[r2SCAN meta-GGA] Ca2SnMoO6 (P21/c): density of states effective mass for electrons = 3.9 m_0, conduction band effective density of states Nc at 300 K = 1.9e+20 cm^-3, E(next same-spin CB) − E(lowest CB) = 0.00 eV, separation between the spin-up and spin-down conduction band minima = 0.72 eV, mh* = 6.1 m_0, density of states effective mass of holes = 6.9 m_0
[r2SCAN meta-GGA] LaAu2Al2 (I4/mmm): Drude plasma frequency = 5.14 eV, Fermi-surface rms average of vF = 6.75 ×10⁵ m/s, ρ0 × λ = 13.5 ×10⁻¹⁶ Ω m², min. plasma freq. = 4.14 eV, ωp,max = 5.58 eV, ρλ product along the best axis = 11.5 ×10⁻¹⁶ Ω m²